Computed values

crystal; system; functional; remark; smallest bond length r(C–C) in the defect center [Å]; mean distance from C to 3 C neighbours (for the defect's C with the longer distance to its nearest C) [Å]
4H-silicon carbide; carbon-carbon pair (C_Si–C_Si), 4H polytype, charge +2, C1 symmetry; HSE06 at r2SCAN's lattice; "the structure may be metastable in r2SCAN; the structure changed as it relaxed; further local modes may be missing"; 1.475; 1.520